Computed values

At the DFT (r2SCAN) level, monoclinic CuZn2Ta2O8 in C2/c shows an electron effective mass of 3.40 m_e. At the DFT (r2SCAN) level, hexagonal ErMgPd in P-62m shows a states at the Fermi level per eV per atom of its element (Er 5d) of 1.26 and a states at the Fermi level per eV per atom of its element (Pd 4d) of 0.14. According to DFT (r2SCAN), Ti3NiRhIrGa3 in P-6 has a wavelength (dip in reflectance) of 410 nm and a reflectance (dip in reflectance) of 51 %. At the DFT (r2SCAN) level, tetragonal Mg2CuIn in I4/mmm shows a width of hyperbolic range of 0.00 eV and a mean interband ε2 from 800 to 2500 nm of 50. At the DFT (r2SCAN) level, triclinic C8H34Al2N6O16P4 in P-1 shows a r2SCAN gap without the coupling of 5.99 eV. At the DFT (r2SCAN) level, orthorhombic Ra2PdH6 in Cmce shows an electron density of states mass of 1.1 m_e, an effective density of conduction states at 300 K of 3.1e+19 per cm³, a distance to the next conduction band of 0.00 eV, a hole mass of 0.95 m_e, a hole density of states mass of 10 m_e and an effective density of valence states at 300 K of 8.2e+20 per cm³. According to DFT (r2SCAN), monoclinic ordered Rb0.5Li1.5S in C2/m has a mean Bader basin volume (Rb) of 29.5 Å³, a mean Bader basin volume (Li) of 3.7 Å³ and a mean Bader basin volume (S) of 41.7 Å³. According to DFT (r2SCAN), tetragonal CaFeCoP2 in I-4m2 has a volume of 15 Å³/atom. At the r2SCAN+rVV10 level, monoclinic C18H14ClNO3 in P21 shows an electron mass (along b) of 13 m_e. According to r2SCAN+U+rVV10 shifted to the HSE06 gap, CsFe2Cl6 in C2 has a refractive index at long wavelengths of 1.73, an electronic permittivity of 2.99, a refractive index at 589 nm of 1.80, a birefringence at long wavelengths of 0.035, a birefringence at 589 nm of 0.075 and an onset of direct absorption at 1 per μm of 2.60 eV. At the DFT (r2SCAN) level, orthorhombic Ni14PtSn in Amm2 shows a formation energy of 0.0 eV/atom. According to DFT (r2SCAN), orthorhombic LiTlNpS3 in Cmcm has an electrons per atom (filled shells, Tl 6s) of 1.9, a band centre from the valence band top (filled shells, Tl 6s) of -4.27 eV, an electrons per atom (filled shells, Tl 6p) of 0.8, an electrons per atom (filled shells, Np 6d) of 2.3, an electrons per atom (filled shells, Np 5f) of 3.9 and a band centre from the valence band top (filled shells, Np 5f) of -0.91 eV. According to DFT (r2SCAN), orthorhombic Sc3Mg2Ni2 in Cmmm has a mean Bader basin volume (Sc) of 15.2 Å³, a mean Bader basin volume (Mg) of 22.6 Å³ and a mean Bader basin volume (Ni) of 22.6 Å³. According to DFT (r2SCAN), cubic Rh2CuAl in Fm-3m has an interband ε2 (3 eV) of 13 and an interband ε2 (5 eV) of 5.1. According to r2SCAN+U, Ca2FeSbO6 in P21/m has a volume of 12 Å³/atom. At the r2SCAN+rVV10 level, monoclinic RbKSiSeS2 in C2/m shows a nearest neighbours (Si–S) of 2.07 Å, a nearest neighbours (Si–Se) of 2.22 Å, a nearest neighbours (K–S) of 3.15 Å and a nearest neighbours (Rb–S) of 3.34 Å. According to DFT (r2SCAN), orthorhombic SrAgAu2Ge in Imm2 has a wavelength (dip in reflectance) of 630 nm and a reflectance (dip in reflectance) of 54 %. At the DFT (r2SCAN) level, orthorhombic BaPd2Si in Cmcm shows a mean interband ε2 from 800 to 2500 nm of 19. At the DFT (r2SCAN) level, antiperovskite Mn3PdN shows a formation energy of -0.5 eV/atom. According to DFT (r2SCAN), orthorhombic SrIrO4 in Pbcm has a states at the Fermi level of 0.11 per eV per atom. According to r2SCAN+rVV10, monoclinic CsBSe3 in P21/c has a quadrupole coupling size (B) of 0.316 MHz and a highest NQR line (B) of 0.158 MHz. At the DFT (r2SCAN) level, tetragonal Cu2InGaSe4 in I-42m shows a field gradient Vzz (Se) of -17.1 ×10²¹ V/m² and a field gradient's asymmetry (Se) of 0.66. At the DFT (r2SCAN) level, the Mössbauer signal from 119Sn nuclei in monoclinic Mn3SnO6 in Pc shows an isomer shift against CaSnO3 or SnO2 (Sn) of 0.20 mm/s, a quadrupole splitting (Sn) of -0.46 mm/s, a field gradient Vzz (Sn) of 5.48 ×10²¹ V/m² and a field gradient's asymmetry (Sn) of 0.35. At the r2SCAN+SOC level, monoclinic C14H14Cu2I2N4 in C2/c shows a valence spin splitting of 0.00 meV, a valence spin splitting coefficient α of 0.00 eV Å, a conduction spin splitting of 0.00 meV and a conduction spin splitting coefficient α of 0.00 eV Å. According to DFT (r2SCAN), hexagonal Sc4SiN2S in P-6m2 has a colour CIELAB (L*) of 73, a colour CIELAB (a*) of -1, a colour CIELAB (b*) of 6 and a colour CIELAB (C*) of 6. At the DFT (r2SCAN) level, orthorhombic MgPdRh2O6 in Cmmm shows a formation energy of -1.2 eV/atom. According to DFT (r2SCAN), tetragonal Fe13Ir3 in P4/mmm has a magnetic moment of 2.4 μB/atom. According to DFT (r2SCAN), rhombohedral SrMg2Ag4Zn in R-3m has a volume of 21 Å³/atom. According to DFT (r2SCAN), orthorhombic Ti3PtO in Cmcm has a calculated band gap of 0.0 eV. At the r2SCAN+rVV10 level, triclinic BaAu2GeSe3S in P1 shows a gap slope with pressure of -161 meV/GPa, a calculated gap slope with log volume of 5.27 eV, a calculated least direct gap slope with log volume of 5.27 eV and a hydrostatic bulk modulus of 32.8 GPa. According to DFT (r2SCAN), rhombohedral Li3CmSe3 in R-3 has an electron density of states mass of 19 m_e, an effective density of conduction states at 300 K of 2.2e+21 per cm³, a distance to the next conduction band of its spin of 0.02 eV, a hole mass of 1.0 m_e, a hole density of states mass of 1.4 m_e and an effective density of valence states at 300 K of 4e+19 per cm³. At the DFT (r2SCAN) level, tetragonal DyPt2Si2 in I4/mmm shows a volume of 17 Å³/atom.